Calculated properties

## isolated Cu adatom on the single-layer W0.75Cu0.25/W(110) surface alloy
r2SCAN+rVV10 results
remark: the added element's arrangement is assumed
adatom–W bond length (shortest) at the lowest-barrier diffusion transition state: 2.47 Å
z_TS − z_top(clean) for the lowest-barrier hop: 2.03 Å
net Bader charge at the saddle point of the lowest-energy hopping path: -0.21 e
adatom spin moment magnitude (Hirshfeld) at the lowest-barrier hopping saddle point: 0.00 μB